DFT results

Task: estimate the HSE06-D3(BJ) on r2SCAN+rVV10 geometries result for monolayer GaSe-type AlTe on a polar α-In₂Se₃-type In₂S₃ monolayer (GaSe-structured AlTe on the sixfold side of the polar layer, 1×1 on 1×1 cells, polar layer strained to fit, its dipole pointing away from AlTe) (remark: not checked against measurements).
Answer: electrostatic potential step (vacuum above minus below) -1.072 V

Task: estimate the rev-vdW-DF2 result for monolayer GaSe on a polar monolayer of α-In2Se3-type In2Te3 (2×2 on √3×√3 cells, rotated by 30°, the polar layer strained to fit, the polar layer's dipole towards GaSe, which lies on its fourfold side) (remark: not checked against measurements).
Answer: electrostatic potential step (vacuum above minus below) 0.827 V

Task: estimate the optB86b-vdW result for a single ZrS₂ sheet placed on a single polar sheet of CuInP₂Se₆ (√3×√3/1×1 supercell, twist angle 30°, polar layer strained to match, its polarization pointing away from ZrS₂, which is on its Cu-free side) (remark: not checked against measurements).
Answer: electrostatic potential step (vacuum above minus below) -0.469 V

Q: What does HSE06-D3(BJ) on r2SCAN+rVV10 geometries give for a single WSe₂ sheet placed on a single polar sheet of CuBiP₂Se₆ (2×2 WSe₂ overlayer on the face opposite Cu of a 1×1 polar layer strained to match it, polarization directed away from the overlayer) (remark: not checked against measurements)?
A: The electrostatic potential step (vacuum above minus below) is -0.266 V.